1. CoZnF<sub>5</sub> (space group C2/c, #15): r2SCAN+U cell volume per atom 12.1 Å^3/atom
2. Bi<sub>2</sub>Pb<sub>3</sub>Ca<sub>8</sub>K<sub>2</sub> (space group I4/mmm, #139): PBE cell volume per atom 39.0 Å^3/atom